Simulation summary

CeAg3Br2Cl6 [C2/m] / r2SCAN+rVV10 / average volume per atom: 25.8 Å³ per atom
lanthanum bismuth antimonide (La₅BiSb₄) [Immm] / r2SCAN+rVV10 / ωp: 1.00 eV / RMS Fermi velocity: 4.21 ×10⁵ m/s / product of resistivity and mean free path: 217 ×10⁻¹⁶ Ω m² / minimum plasma energy ħω_p: 0.99 eV / largest intraband plasma frequency: 1.00 eV / ρλ along the most favorable axis: 214 ×10⁻¹⁶ Ω m²
CrMo₂Se₂S₄ [R3m] / r2SCAN+rVV10 / elastic constant C11: 193 GPa / elastic constant C12: 54.2 GPa / elastic constant C13: 10.7 GPa / elastic constant C33: 45.5 GPa / elastic constant C44: 13.2 GPa / elastic constant C14: 1.2 GPa
ZrAt₂Cl [Cmcm] / r2SCAN+rVV10 / unscreened Drude plasma frequency ħω_p: 2.25 eV / smallest eigenvalue of the unscreened plasma frequency tensor: 0.56 eV / energy of the lowest-lying plasmon: 1.60 eV / interband transition threshold: 0.34 eV / energy width of the transparent range above the plasmon: 1.17 eV / percentage of solar radiation absorbed by an opaque slab: 73 %
VMn [Pm-3m] / r2SCAN / modulus of elasticity in shear: 82.6 GPa / Young modulus: 189 GPa / Poisson ratio (ν): 0.15 / density: 6.68 g cm⁻³ / bulk modulus (K): 89.4 GPa / universal elastic anisotropy (AU): 0.00
Tl₂NpI₂Br₄ [C2/m] / r2SCAN+U / unsigned on-site spin magnetic moment (Np, w/ SOC): 2.87 Bohr magnetons / total spin mag. moment incl. SO coupling: 2.89 μB per formula unit
LaIrGa₂ intermetallic [P2₁/m] / r2SCAN / L* value: 79 / CIELAB a* (+ red, − green): -2 / CIE b*: 6 / CIELAB chroma: 6
uranyl divanadate (U₂V₂O₁₁) [P2₁/c] / HSE06 / calculated minimum vertical gap between the valence and conduction bands: 4.27 eV / calculated E_gap with SO coupling: 3.94 eV / calculated SOC-corrected minimum direct gap: 3.99 eV